{"formula": "zinc blende SiGe", "sg": "F-43m, No. 216", "case": "(110)-oriented surface, 11.9 Å film, hydrogen-capped", "xc": "SCAN", "electron affinity (EA) [eV]": 3.43}
{"formula": "rutile TiO2", "case": "(100)-oriented surface, 9.3 Å film", "xc": "PBE", "theoretical minimum direct band gap [eV]": 2.398, "measured": "bulk TiO2 (rutile, P42/mnm): smallest direct gap = 3.2 eV"}
{"formula": "GeSnO4", "sg": "P21/c, No. 14", "xc": "HSE06@PBE", "theoretical minimum direct band gap [eV]": 2.472}
{"formula": "ZnO", "sg": "F-43m, No. 216", "xc": "HSE06@PBE", "theoretical band gap [eV]": 2.36, "measured": "band gap = 3.27 eV (zinc blende)"}